## Zn3BeTe4 (P-43m), Be vacancy, in the growth that favours it most
r2SCAN+rVV10 with HSE06 band edges results
remark: further charges may be stable
formation energy with Fermi level in mid gap: -0.27 eV